r2SCAN run on Sr2HfTiO6 (Amm2) finished: d_max from Hf to its first coordination shell = 2.068 Å